Computed values

With r2SCAN meta-GGA, we obtain for ordered Hg0.8Cd0.2S (R3m) a cell volume per atom of 25.9 A^3/atom. Calculations on ordered In0.5Al0.5O (Cm) with HISS yield a calculated band gap E_g of 1.03 eV. With GW (G₀W₀@HSE06), we obtain for Mg2CdZn3Te6 (P3m1) (+0.8% biaxial strain in the (0001) plane) a calculated direct band gap of 2.525 eV. Calculations on ZnIr2Sn2 (C2/m) with r2SCAN meta-GGA yield a DOS within ~0.4 eV of E_F of 0.380 states/eV per atom.